Calculated properties

TaNb5As2P4 (Imm2, orthorhombic), (001) plane strained biaxially by -3%, remaining dimensions unchanged | PET-OMAD-S (machine-learned potential) (remark: without LO-TO splitting) | highest optical phonon frequency at Γ 423 cm-1
GaAl2P3 (I-4m2), -2% biaxial strain in the (001) plane | r²SCAN | volume per atom 20.0 Å³ per atom
WSiC2 (P6_3mc, hexagonal) | SevenNet-l3i5 (machine-learned potential) | second-order elastic constant C44 39.60 GPa | Poisson's ratio (Hill) 0.377 | isotropic aggregate VP 6.618 km/s | vt (polycrystal) 2.937 km/s | Debye temperature from elastic wave velocities 435.5 K
Nb4Au (C2/m, monoclinic) | r²SCAN | theoretical density 10.62 g/cm³ | mean nearest-neighbor separation 2.747 Å | cell length a 13.60 Å | b lattice parameter 4.788 Å | lattice parameter c 2.747 Å | lattice parameter β (conventional cell) 96.21 °
Mg3Cd3S5Se (P3m1) | PBEsol | average electron effective mass 0.19 mₑ
CuAuIn2Te4 (I-4) | PBEsol | VRH shear modulus G 18.19 GPa | Young's modulus (Voigt–Reuss–Hill average) 48.73 GPa | Γ-point frequency of the computational cell's topmost phonon branch 173.6 cm-1 | alloy formation enthalpy from the I-42d parent compounds AuInTe2 and CuInTe2 0.974 meV/atom | Poisson's ratio (Hill) 0.340 | isotropic aggregate VP 3.345 km/s
hafnium(IV) telluride (P-3m1, trigonal), at 1 gigapascals | HSE06+D3(BJ) | lowest zone-center optical phonon frequency (negative if imaginary) 107.5 cm-1
NiIn2 (Fm-3m, cubic) | BLYP | calculated band gap Eg 0.00 eV
Rb2CaMgF6 (Fm-3m, cubic), at 1.5 gigapascals | HSE06+BSE | binding energy E_bind of the lowest momentum-direct exciton 1.410 eV | n at 589 nm including e–h interaction 1.520
WTa2Al (P4_2/mmc, tetragonal) | r²SCAN | DOS within ~0.2 eV of EF 1.135 states/eV per atom
aluminium arsenate (F-43m, cubic) | OFR2 | average electron effective mass 0.50 mₑ
Cs2ZnGeTe4 (I-42m), on the lattice of Cs2ZnSnTe4 | HSE06 (remark: without LO-TO splitting) | highest optical phonon frequency at Γ 236 cm-1